Simulation summary

compound & case & functional & remark & C 1s core-level binding energy relative to E$_F$ (calibrated against one experimental peak) [eV] \\
\hline
TaN(100) (cubic, clean, distorted) & C atom (bonded to 2 H and 2 C; 2.9 Å above the adsorbate-free surface's top heavy atom) of intact adsorbed Ru(EtCp)2, surface coverage 0.65 nm⁻² & PBEsol ΔSCF on r²SCAN+rVV10 geometries & its lab check passed, but had no case like this; the thin slab distorts; the surface is metastable, as it has a lower form; a lower magnetic state wasn't used; partly dissociated, with a bond stretched by over 18%; the slab is probably too thin, so it may be 0.4 eV off; a bond of the surface opens & 285.40 \\